{"compound": "La6GeSe5", "space_group": "No. 12", "method": "DFT-r2SCAN", "ΔHf [eV per atom]": -2.10}
{"compound": "PtRhY", "space_group": "No. 74", "system": "neutral platinum-on-yttrium antisite defect, simulation box of 36 atoms", "method": "DFT-HSE06", "average DOS within approximately ±0.4 eV of the Fermi level [states/eV per atom]": 0.562}
{"compound": "Pd3IrNb4Si4", "space_group": "No. 6", "system": "substitutional germanium on the silicon site (site 4 of 4), 1 of 8 replaced", "method": "DFT-PBEsol", "substitution energy [eV]": 0.81}
{"compound": "NiCu3IrTa", "space_group": "No. 160", "method": "DFT-HSE06", "volume [A^3/atom]": 12.5}
{"compound": "NiYLa2", "space_group": "No. 99", "method": "DFT-PBEsol", "C13 [GPa]": 27.80, "C33 [GPa]": 39.37, "C44 [GPa]": 18.25, "Poisson's ratio (Voigt–Reuss–Hill average)": 0.303, "longitudinal sound speed in the polycrystalline material [km s⁻¹]": 3.070, "isotropic aggregate VS [km s⁻¹]": 1.632}
{"compound": "Cu3Ni", "space_group": "No. 59", "system": "(001)-oriented surface, film 8.6 angstroms in thickness", "method": "DFT-PBEsol", "specific surface energy [J/m^2]": 1.83}
{"compound": "CoI3", "space_group": "R-3", "system": "sheet, 2 layers", "method": "DFT-r2SCAN", "theoretical band-gap energy [eV]": 1.07}
{"compound": "FrAsH", "space_group": "No. 12", "method": "DFT-PBEsol", "G_VRH [GPa]": 6.13, "E_Hill [GPa]": 15.54, "Poisson's ratio (Voigt–Reuss–Hill average)": 0.269, "longitudinal sound speed in the polycrystalline material [km s⁻¹]": 1.831, "isotropic aggregate VS [km s⁻¹]": 1.030}